DFT results

At the SevenNet-l3i5 (machine-learned potential) level, rhombohedral InAgAsI (space group R3m) shows a second-order elastic constant C44 of 8.22 GPa.
According to PBE+D3(BJ), InGaTe2 (space group R3m) has a second-order elastic constant C44 of 11.18 GPa.
At the SevenNet-0 (machine-learned potential) level, tetragonal Cu3Mg2O5 (space group I-4m2) shows a second-order elastic constant C44 of 30.48 GPa, a Poisson's ratio (Voigt–Reuss–Hill average) of 0.413, a vL (polycrystal) of 5.413 km/s, a shear sound speed (polycrystalline) of 2.087 km/s and a Debye temperature (elastic) of 309.2 K.
According to PET-MAD-S 1.6 (machine-learned potential), Hf2Mo3C5 (space group R-3m) has a second-order elastic constant C44 of 190.9 GPa.
At the SevenNet-l3i5 (machine-learned potential) level, rhombohedral AlTa5SiC3 (space group R3m) shows a second-order elastic constant C44 of 101.3 GPa, a Poisson's ratio (Voigt–Reuss–Hill average) of 0.318, a vL (polycrystal) of 5.027 km/s, a shear sound speed (polycrystalline) of 2.597 km/s and a Debye temperature (elastic) of 362.3 K.
At the MACE-MPA-0 (machine-learned potential) level, trigonal CuCo2Ta (space group P3m1) shows a second-order elastic constant C44 of 34.47 GPa, a Poisson's ratio (Voigt–Reuss–Hill average) of 0.364, a vL (polycrystal) of 4.183 km/s, a shear sound speed (polycrystalline) of 1.936 km/s and a Debye temperature (elastic) of 274.5 K.
At the PET-OMat-S (machine-learned potential) level, trigonal Al4GaInAs6 (space group P3m1) shows a second-order elastic constant C44 of 31.94 GPa.
According to DFT-PBE, rhombohedral CuMgO3 (space group R-3) has a second-order elastic constant C44 of 60.99 GPa, a highest spin moment of any atom of 0.424 μB, a Poisson's ratio (Voigt–Reuss–Hill average) of 0.310, a vL (polycrystal) of 7.163 km/s, a shear sound speed (polycrystalline) of 3.755 km/s and a Debye temperature (elastic) of 578.1 K.
At the PET-OMat-S (machine-learned potential) level, trigonal MgCd2S2Se (space group P3m1) shows a second-order elastic constant C44 of 14.65 GPa.
At the DFT-PBEsol level, cubic perovskite AlYO3 shows a second-order elastic constant C44 of 154.7 GPa.
According to PET-OMAD-S+D3(BJ) (machine-learned potential), hexagonal GaSe (space group P-6m2) has a second-order elastic constant C44 of 14.71 GPa. Experiment gives it a C44 of 12.5 GPa (ε, neutron scattering).
According to PET-OMat-S (machine-learned potential), tetragonal Al2GaInN4 (space group P-42m) has a second-order elastic constant C44 of 131.2 GPa, a Poisson's ratio (Voigt–Reuss–Hill average) of 0.254, an empirically estimated Vickers hardness of 14.64 GPa, a vL (polycrystal) of 7.639 km/s, a shear sound speed (polycrystalline) of 4.388 km/s and a Debye temperature (elastic) of 631.4 K.
At the PET-OMat-S (machine-learned potential) level, tetragonal Nb3W (space group P4/mmm) shows a second-order elastic constant C44 of 9.85 GPa, a Poisson's ratio (Voigt–Reuss–Hill average) of 0.450, a vL (polycrystal) of 4.539 km/s, a shear sound speed (polycrystalline) of 1.372 km/s and a Debye temperature (elastic) of 178.8 K.
According to MACE-MPA-0 (machine-learned potential), tetragonal Hg3STe2 (space group I-4m2) has a second-order elastic constant C44 of 20.59 GPa, a Poisson's ratio (Voigt–Reuss–Hill average) of 0.331, a vL (polycrystal) of 2.812 km/s, a shear sound speed (polycrystalline) of 1.414 km/s and a Debye temperature (elastic) of 146.3 K.
At the MACE-MPA-0 (machine-learned potential) level, hexagonal AlLuSc2O6 (space group P-6m2) shows a second-order elastic constant C44 of 88.58 GPa, a Poisson's ratio (Voigt–Reuss–Hill average) of 0.321, a vL (polycrystal) of 6.828 km/s, a shear sound speed (polycrystalline) of 3.508 km/s and a Debye temperature (elastic) of 508.6 K.
At the DFT (LDA) level, rock-salt HfN (space group Fm-3m) shows a second-order elastic constant C44 of 127.8 GPa, a Poisson's ratio (Voigt–Reuss–Hill average) of 0.259, a vL (polycrystal) of 6.165 km/s, a shear sound speed (polycrystalline) of 3.517 km/s and a Debye temperature (elastic) of 521.0 K. In the lab, it shows a C44 of 150 GPa (rock salt), a Poisson's ratio of 0.25 (cubic) and a Debye temperature of 421 K (B1, calorimetric, computed per mole of metal atoms, not per mole of all atoms, low-temperature specific heat).